Simulation summary

Calculations on AuTe2I [Pmma, No. 51] (+0.5% [001] uniaxial strain) with r2SCAN meta-GGA yield an energy relative to the unstrained cell of 0.086 meV/atom and a uniaxial stress, positive in tension of 0.185 GPa.

Calculations on ordered In$_{0.5}$Al$_{0.25}$Ga$_{0.25}$As$_{0.25}$Sb$_{0.75}$ [#38] (+5.4% shear strain between [001] and [010]) with DFT-LDA yield an energy relative to the unstrained cell of 9.108 meV/atom and a shear stress of 1.797 GPa.

With GGA-PBE, we obtain for ordered ZnSe$_{0.5}$S$_{0.5}$ [#115] (+1% biaxial strain in the (001) plane) an energy relative to the unstrained cell of 0.958 meV/atom and a mean in-plane stress, positive in tension of 0.777 GPa.

With SevenNet-l3i5 (machine-learned potential), we obtain for CoZn5O6 [P3m1] (+1% biaxial strain in the (0001) plane) an energy relative to the unstrained cell of 1.423 meV/atom and a mean in-plane stress, positive in tension of 1.819 GPa.

Calculations on Ge5Si3 [Cm] (-3% uniaxial strain along [010], other dimensions held) with SevenNet-0 (machine-learned potential) yield an energy relative to the unstrained cell of 6.653 meV/atom and a uniaxial stress, positive in tension of -3.289 GPa.

Calculations on Zr$_2$HfS$_3$Se$_3$ [#156] (-4.5% uniaxial strain along [11-20], other dimensions held) with r²SCAN+D3(BJ) yield an energy relative to the unstrained cell of 22.57 meV/atom and a uniaxial stress, positive in tension of -6.919 GPa.

Calculations on ordered Sn$_{0.25}$Ge$_{0.75}$Te [#6] (-3% biaxial strain in the (001) plane) with rev-vdW-DF2 yield an energy relative to the unstrained cell of 13.58 meV/atom and a mean in-plane stress, positive in tension of -2.576 GPa.

Calculations on cubic PbCsBr$_3$ (-2.4% uniaxial strain along [111]) with PBE+D3(BJ) yield an energy relative to the unstrained cell of 1.022 meV/atom and a uniaxial stress, positive in tension of -0.321 GPa.